## amorphous phase of In-Ga-Zn-O with 4:2:3 cation stoichiometry, In atom (neighbours O at 2.09, 2.19, 2.20 and 2.30 Å; H at 1.76 Å; nearest metal Ga at 3.18 Å; 1.76 Å from the defect) at an O vacancy holding one H (charge -1; as H on metal; the missing O was bonded to 1 In, 1 Ga and 2 Zn; nearest metals Ga at 1.7 Å, Zn at 1.9 Å, Zn at 1.9 Å, In at 2.6 Å and Ga at 3.2 Å)
r2SCAN meta-GGA results
remark: such values missed their lab check, which had only other elements; a learned potential made the glass; metals trap two of the electrons, and in HSE06 such forms are almost never as stable as charge +1
quadrupole coupling C_Q of ¹¹⁵In: -320 MHz
field-gradient asymmetry η: 0.27

## amorphous HfO₂ with 6.7 OH groups/nm², S atom (bonded to 2 O, and to O of the surface) of intact adsorbed SO2, coverage 0.84 × 10¹⁴ cm⁻²
HSE06 ΔSCF on r²SCAN+rVV10 geometries results
remark: not checked against measurements; one small patch, and a learned potential made the glass
core-level S 2p3/2 binding-energy shift (relative to S bonded to 2 O in gaseous SO2): -3.52 eV

## O-deficient orthorhombic Pca2_1 ZrO₂ with uncompensated vacancies on 3.12% of the O sites, film normal (111), 0% biaxial strain, Zr₃₂O₆₂ supercell, collective polarization reversal through the tetragonal phase
DFT-LDA results
remark: not checked against measurements
switching barrier: 43.7 meV per formula unit
energy of the reversed state relative to the start, with the dopants left in place: 0.3 meV per formula unit
spontaneous polarization (half the charge switched along c): 58.9 μC/cm²

## gaseous Fe(allyl), name: (allyl)iron
binary-encounter-Bethe (BEB) theory on G0W0 levels//ωB97X-D3(BJ) results
remark: not checked against measurements; a ground state's spin is unsure
electron-impact ionization rate coefficient (Maxwellian electrons, kT = 2 eV): 1.2e-15 m³/s
electron-impact ionization rate coefficient (Maxwellian electrons, kT = 3 eV): 5.7e-15 m³/s
electron-impact ionization rate coefficient (Maxwellian electrons, kT = 5 eV): 2.5e-14 m³/s
electron-impact ionization rate coefficient (Maxwellian electrons, kT = 10 eV): 1e-13 m³/s

## bare Si₀.₅Ge₀.₅(100) slab with surface dimers buckled in a p(2 × 2) pattern, C atom (in CH3; bonded to 3 H, and to Si of the surface) of reacted GaMe3 (split into C2H6Ga (on Ge) and CH3 (on Si)), coverage 0.82 × 10¹⁴ cm⁻²
HSE06 ΔSCF on r²SCAN+rVV10 geometries results
remark: its lab check passed, but had no case like this; one random arrangement of the alloy; other products may be lower
core-level C 1s binding energy (from the vacuum level of the adsorbate-free surface, calibrated to one measured line): 288.78 eV

## α-cristobalite SiO₂ cut along the (101) plane and hydroxylated to 4.9 Q³ Si–OH groups per nm², etch step (*O)SiF(CH3)2 + HCl(g) → *OH + SiClF(CH3)2(g) (HCl breaking the last Si-O back bond), cell area 1.63 nm²
r²SCAN+rVV10 results
remark: this method missed its lab check on barriers
activation barrier (from the adsorbed state): 1.20 eV
transition-state energy (relative to the separated reactants): 0.80 eV
reverse barrier (from the adsorbed products): 0.87 eV

## amorphous Si₃N₄ with NH₂ and NH surface densities of 4.3 and 4.3 nm⁻², etch step (*N)3SiF + HF(g) → (*N)2SiF2 + *NH (HF breaking the Si-N back bond, with a neighbouring group of the surface as the proton's relay), Si site with initial bond lengths Si-F 1.61 Å and Si-N 1.74, 1.74, 1.75 Å, breaking the 1.74 Å bond, 1.16 nm² cell
HSE06-D3(BJ)//r²SCAN+rVV10 results
remark: not checked against measurements; a proton is already shared or passed in the adsorbed state; one patch of a glass that a learned potential made; one site of one small amorphous model; the surface is metastable, as it has a lower form
adsorption energy before reaction (negative if bound): -0.80 eV

## SiCl₂OCH₃* decomposition to CH₃O* and SiCl₂* over the Si-terminated (210) facet of HfSi (lattice parameters ordered b < c < a)
optB88-vdW//rev-vdW-DF2 results
remark: not checked against measurements
reaction energy (each species adsorbed separately): 0.14 eV

## W [Im-3m], ordered substitutional alloy with Bi occupying 1/16 of the W sites, W₁₅Bi (Pm-3m), neutral cell, [100] uniaxial tension with lateral and shear stresses relaxed
RPBE results
remark: not checked against measurements; earlier instabilities weren't tested
ideal tensile strength (first peak of the true stress): 19.2 GPa
engineering tensile strain at the peak stress: 15 %
change in the ideal tensile strength from the pure host's: -29.9 %

## α-phase AlF₃(11-20), reaction Al(C2H5)2* + F* + Zn(C2H5)2(g) → Al(C2H5)3* + ZnF(C2H5)(g) at a top Al atom (originally bonded to 5 F), 1.39 nm² supercell
r²SCAN+rVV10 results
remark: not checked against measurements; a state may be metastable
reaction energy of the ligand's uptake: 1.39 eV

## arsenic-vacancy–hydrogen complex near the interface of Al₂O₃-capped cation-terminated In₀.₅Ga₀.₅As(001), distance into In₀.₅Ga₀.₅As from interface 1: 2.0 Å (upper cation-terminated (001) face of In₀.₅Ga₀.₅As, Al₂O₃ overlayer)
TASK results
remark: one site in one model; a metastable level in HSE06; the passivant doesn't stay bonded at the defect; includes a wider rearrangement of the stack; the same calculation in HSE06 missed its lab check
transition level above valence band of In0.5Ga0.5As (-1/-2): 0.60 eV

## antiferrodistortive SrTiO₃, La_Sr–V_O complex, charge +3, on the O site with 2 Ti at 1.96 Å and 4 Sr at 2.67 to 2.85 Å, atom: Ti with 5 O at 1.78 to 1.95 Å, 2.1 Å from the defect
HSE06 ΔSCF on r²SCAN geometries results
remark: such values missed their lab check, which had only other elements
core-level Ti 2p binding-energy shift (relative to the perfect crystal): -0.31 eV